Computed values

formula, symmetry, experimental value, theory, result
YScI6, No. 5, -, HSE06 hybrid DFT, theoretical Eg (direct) 3.14 eV; theoretical band gap in the presence of spin-orbit coupling 2.79 eV; theoretical Eg^dir (with SOC) 3.01 eV
Na6Pb3P4S16, No. 160, "Na6Pb3P4S16 (β, cubic): band gap = 2.57 eV", HSE06 hybrid DFT, theoretical Eg (direct) 3.30 eV; theoretical band gap in the presence of spin-orbit coupling 2.88 eV; theoretical Eg^dir (with SOC) 2.91 eV
ordered Cd0.75Zn0.25Br2, No. 166, -, HSE06 hybrid DFT, theoretical Eg (direct) 4.15 eV; theoretical band gap in the presence of spin-orbit coupling 3.97 eV; theoretical Eg^dir (with SOC) 3.99 eV
KPuMo2O8, P-3m1, -, r2SCAN+U, theoretical Eg (direct) 1.52 eV; theoretical band gap in the presence of spin-orbit coupling 1.13 eV